First-principles data

r2SCAN ΔSCF on r2SCAN+rVV10 geometries gives a surface N atom (bonded to 3 H and Al; donating an H bond to Br, donating 2 H bonds to N; 0.1 Å below the adsorbate-free surface's top heavy atom) beside reacted HBr (split into Br (with no bond to the surface) and H (on N)) on AlN(0001), with NH2 on three in four of the top Al atoms and NH3 on the rest (coverage 1.00 per nm²) (remark: its lab check passed, but had no case like this; the slab has an unscreened polarization field; other products may be lower) a ΔBE_final(N 1s) vs. substrate peak of 1.04 eV.

r²SCAN predicts that S substitution for Ni at the (111) TB in MnP-type NiSi (1 solute atom per 1.14 nm²) (remark: not checked against measurements) has an energy of the solute at its most stable segregation site minus that on a substitutional site in bulk NiSi of -1.69 eV.

r²SCAN gives S at the Σ5 (310)[001] symmetric tilt grain boundary in fcc Cu (substituting for Cu, 1.24 solute atoms per nm²) a shortest S–Cu interatomic distance of 2.24 Å, a S solute Bader net charge of -0.79 e and a GB expansion along the plane normal, referenced to the clean GB of 0.04 Å.

ωB97M-V//ωB97X-D3(BJ) predicts that the gas-phase dissociative electron attachment e⁻ + GaMe2(nPr) → GaMe2 + nPr⁻ (remark: not checked against measurements) has a thermochemical reaction threshold ΔE(0 K) of 3.12 eV.

r2SCAN-D4//ωB97X-D3(BJ) predicts that gaseous ZrCpMe (name: (cyclopentadienyl)(methyl)zirconium) (remark: not checked against measurements) has an IE_v of 6.02 eV, an AIE of 5.77 eV and an EA (vertical) of 0.53 eV.

DD-PBE0 predicts that N on O's site in amorphous In-Ga-Zn oxide (In:Ga:Zn = 4:1:1) (at an O site originally bonded to Ga at 1.98 Å, Zn at 2.05 Å, In at 2.11 Å, In at 2.21 Å, Fermi level at the conduction band minimum, against ½N2 and ½O2) (remark: a learned potential made the glass; not checked against measurements, and a related check on crystals missed; one site in one model; may include the glass's own relaxation; includes a lasting rearrangement of the glass) has a charged-state formation energy (q = +1) of 5.41 eV.

HISS + one-dimensional multiphonon theory with HSE06 coupling gives a N–H defect pair (N_O–H_i) in monoclinic HfO2 (space group P21/c) (O site in a shell of 3 Hf, mean radius 2.08 Å, charge states +3 and +2 with net moments of 1 μB and 0 μB respectively, the +3 state being metastable) (remark: it has rearranged away from the named sites; one charge is never the lowest (negative U); the pair isn't bound at some charges; the host also self-traps holes; the repulsion is overstated; such values missed their lab check badly, and real capture can be far faster) a direct multiphonon-emission cross section for valence-band hole capture at room temperature, q = +2 of 4.4e-20 cm².

r2SCAN ΔSCF gives substitutional Hf on the Ga site in InGaZnO4 (space group P2/m) (Ga and Zn ordered in rows, charge +1, atom: O with 1 Ga at 1.90 Å, 2 Zn at 2.04 Å and 1 Hf at 2.18 Å, 2.2 Å from the defect) (remark: such values missed their lab check) an O 1s core-level shift relative to the same site in the perfect crystal of 0.79 eV, an O 1s core-level binding energy shift relative to the average over O sites in the perfect crystal of 0.87 eV, an O 1s BE shift due to initial-state effects, relative to the same lattice site in the pristine bulk of 0.75 eV and a final-state contribution to the O 1s core-level shift relative to the same site in the perfect crystal of 0.04 eV.

LAK on r2SCAN+rVV10 geometries predicts that 2H-WS2 (P63/mmc) with P on 1% of the S sites (3.7×10²⁰ cm⁻³) (bulk layered crystal, periodic array of neutral dopants, at the undoped r2SCAN+rVV10 lattice, no spin-orbit coupling) (remark: not checked against measurements) has a valence band maximum relative to the Fermi level in the undoped crystal with the same hole density and a uniform neutralising background of 0.277 eV.

PBEsol ΔSCF on r2SCAN+rVV10 geometries predicts that a C atom (bonded to 3 H and C; one of 2 alike) of intact adsorbed acetone on 0.25 ML O(hcp)/Ru(0001)-(2×2) (0.99 nm⁻² coverage) (remark: not checked against measurements) has a core-level C 1s binding-energy shift (relative to C bonded to 3 H and C in gaseous acetone, after adding the adsorbate-free surface's work function) of -0.96 eV.

HISS predicts that the N_O defect in a-In-Ga-Zn-O with a cation ratio of In:Ga:Zn = 2:1:2 (remark: a learned potential made the glass; not checked against measurements, and a related check on crystals missed) has a standard deviation of the (+1/-1) charge transition level over sites of 0.30 eV and a σ[ε(+1/-1) − EV] over sites of 0.32 eV.

dielectric-dependent range-separated hybrid r2SCAN predicts that the F adatom defect in free-standing monolayer SnO has a ground-state charge for electron chemical potential at midgap of -1 e, an upper end of the range of stable charges of 1 e and a minimum stable charge state of -1 e.

PBEsol on HSE06 geometries gives an O vacancy (charge +2; 2.7 Å into the amorphous SiO2 from the interface; nearest its centre are O at 2.2 Å, O at 2.2 Å and Si at 2.5 Å) in a stack of SiO2 on Si3N4 (remark: atoms' shifts narrowly missed their lab check; one small model of the interface) a defect-induced O 1s XPS binding energy shift in the initial-state approximation for the one atom of the higher-valued of 2 types located 3.8 Å from the center of the defect of 1.79 eV, a defect-induced Si 2p BE shift in the initial-state approximation (one atom, 3.8 Å from the defect center) of 1.23 eV, a defect-induced O 1s core-level binding energy shift (initial-state approximation, single atom at 3.9 Å from the defect centre, lower-valued of 2 groups there) of 0.83 eV, a defect-induced O 1s XPS binding energy shift in the initial-state approximation for the one atom of the higher-valued of 2 types located 3.9 Å from the center of the defect of 1.01 eV and a defect-induced O 1s BE shift in the initial-state approximation (one atom, 4.0 Å from the defect center) of 1.60 eV.

B2GP-PLYP-D3(BJ)//ωB97X-D3(BJ) gives electron-impact ion-pair formation from gas-phase As(NH2)2 yielding As(NH2)⁺ and NH2⁻ (remark: not checked against measurements) a thermochemical reaction threshold ΔE(0 K) of 9.60 eV.

r2SCAN+rVV10//rev-vdW-DF2 predicts that the Mo(CH2CHCH2)4* fragmentation step giving Mo(CH2CHCH2)3* + CH2CHCH2* on an Mo(110) slab (remark: the same calculation in rev-vdW-DF2 missed its lab check) has a barrier height from the adsorbed reactant to the transition state of 0.64 eV and a transition-state energy referenced to the vapor-phase reactant of -2.31 eV.

rev-vdW-DF2//r2SCAN+rVV10 predicts that the removal of one surface atom as NiBr2(g) on bare NiAl(110) following bromine adsorption, 13.0 × 10¹⁴ cm⁻² Br added (0.92 nm² surface cell) (remark: not checked against measurements; a rebuilt layer, which a real surface needn't reach; an upper bound) has a removal energy at the easiest site found, with any ligands taken from the surface of 4.05 eV.